The (10-14) surface of CaTi4(PO4)6 [R-3] (ending in O over Ti2O3, O and PO, from the bulk band edges) was studied in r2SCAN, where its EA equals 4.5 eV. Within HSE06, a (13-1) slab of monoclinic AgPtF5 [C2/c] (a half-occupied layer of F termination above F, a half-occupied layer of F and F, from the bulk band edges) is found to have an EA of 6.9 eV.